PBEsol gives ZrSiC2 (space group P3m1) an E_f of -0.04 eV atom⁻¹.
LDA gives HfTiC (space group R3m) (remark: doubtful: it includes the strain energy of another functional's geometry) an E_f of -0.66 eV atom⁻¹.
PBE gives CdCo2O3 (space group I-4m2) (remark: not the ground state) an E_f of -0.75 eV atom⁻¹.
PET-MAD-S 1.6 (machine-learned potential) gives Hf2Sn2S7Se (space group Cm) an E_f of -1.11 eV atom⁻¹.